Calculated properties

Compound	Case	Method	Remark	Result
acid–base equilibrium [Ce(HO2)(H2O)7]³⁺ ⇌ H⁺ + [Ce(O2)(H2O)7]²⁺ in aqueous medium	ligand, in any protonation state: peroxide	ωB97M-V/SMD//B3LYP-D4 with no outer waters and a literature proton hydration energy	this method missed its lab check; the method's mean absolute error on like measurements is 4.1 log units	−log K_a at 25 °C -6.8; Δ_rG⦵(25 °C) -38.9 kJ/mol
formation of [Pb(SO4)(OH)(H2O)]⁻ from aqueous [Pb(SO4)(H2O)3] with release of H2O and H⁺	ligand, in any protonation state: sulfate	ωB97M-V/C-PCM//B3LYP-D4 with no outer waters and a literature proton hydration energy	the same calculation in ωB97M-V/SMD missed its lab check	−log K_a at 25 °C 6.1
reaction [Au(C3H3O4)(OH)(H2O)2]⁺ ⇌ [Au(C3H2O4)(OH)(H2O)] + H2O + H⁺ in aqueous solution	ligand, in any protonation state: malonate	PBE0-D3(BJ)/SMD//B3LYP-D4 with no outer waters and a literature proton hydration energy	the same calculation in ωB97M-V/SMD missed its lab check; the method's mean absolute error on like measurements is 4.1 log units	−log K_a at 25 °C -6.6
deprotonation of [Hf(C3H2O4)2(H2O)3] to [Hf(C3H2O4)2(OH)(H2O)2]⁻ and H⁺ in aqueous solution	ligand, in any protonation state: malonate	PBE0-D3(BJ)/SMD//B3LYP-D4 with 12 explicit outer waters	the same calculation in ωB97M-V/SMD missed its lab check; the method's mean absolute error on like measurements is 2.2 log units	−log K_a at 25 °C 3.4
deprotonation of [Ca(C6H6O7)(H2O)5] to [Ca(C6H5O7)(H2O)5]⁻ and H⁺ in aqueous solution	ligand, in any protonation state: citrate	ωB97M-V/SMD//B3LYP-D4 with 12 explicit outer waters	this method missed its lab check; the method's mean absolute error on like measurements is 1.6 log units	−log K_a at 25 °C 4.5; Δ_rG⦵(25 °C) 25.5 kJ/mol
reaction [Mn(C4H5O6)(H2O)4]⁺ ⇌ [Mn(C4H4O6)(H2O)3] + H2O + H⁺ in aqueous solution	ligand, in any protonation state: L-tartrate	PBE0-D3(BJ)/SMD//B3LYP-D4 with no outer waters and a literature proton hydration energy	the same calculation in ωB97M-V/SMD missed its lab check; the method's mean absolute error on like measurements is 4.1 log units	−log K_a at 25 °C 1.3
loss of H⁺ and H2O from [Bi(H3SiO4)(H2O)7]²⁺ to give [Bi(H3SiO4)(OH)(H2O)5]⁺ in aqueous solution	ligand, in any protonation state: silicate	ωB97M-V/SMD//B3LYP-D4 with 12 explicit outer waters	this method missed its lab check; the method's mean absolute error on like measurements is 1.6 log units	−log K_a at 25 °C 0.2; Δ_rG⦵(25 °C) 1.4 kJ/mol
loss of H⁺ and H2O from [Sc(C3H3O4)(H2O)5]²⁺ to give [Sc(C3H2O4)(H2O)4]⁺ in aqueous solution	ligand, in any protonation state: malonate	r²SCAN-D4/SMD//B3LYP-D4 with 12 explicit outer waters	the same calculation in ωB97M-V/SMD missed its lab check; the method's mean absolute error on like measurements is 2.6 log units	−log K_a at 25 °C -5.0
the aqueous equilibrium [Sn(C2H6O7P2)(H2O)3] ⇌ [Sn(C2H6O7P2)(OH)(H2O)]⁻ + H2O + H⁺	ligand, in any protonation state: 1-hydroxyethane-1,1-diphosphonate	PBE0-D3(BJ)/SMD//B3LYP-D4 with no outer waters and a literature proton hydration energy	the same calculation in ωB97M-V/SMD missed its lab check; the method's mean absolute error on like measurements is 4.1 log units	−log K_a at 25 °C 1.5
deprotonation of [Mn(C2O4)(H2O)4] to [Mn(C2O4)(OH)(H2O)3]⁻ and H⁺ in aqueous solution	ligand, in any protonation state: oxalate	PBE0-D3(BJ)/SMD//B3LYP-D4 with no outer waters and a literature proton hydration energy	the same calculation in ωB97M-V/SMD missed its lab check; the method's mean absolute error on like measurements is 4.1 log units	−log K_a at 25 °C 14.1
formation of [Sn(C3H2O4)(OH)]⁻ from aqueous [Sn(C3H2O4)(H2O)2] with release of H2O and H⁺	ligand, in any protonation state: malonate	ωB97M-V/C-PCM//B3LYP-D4 with no outer waters and a literature proton hydration energy	the same calculation in ωB97M-V/SMD missed its lab check	−log K_a at 25 °C 0.7
the aqueous equilibrium [As(C6H4O2)(OH)4]⁻ ⇌ [AsO3(C6H5O2)]²⁻ + H2O + H⁺	ligand, in any protonation state: catecholate	PBE0-D3(BJ)/SMD//B3LYP-D4 with 12 explicit outer waters	the same calculation in ωB97M-V/SMD missed its lab check; the method's mean absolute error on like measurements is 2.2 log units	−log K_a at 25 °C 6.0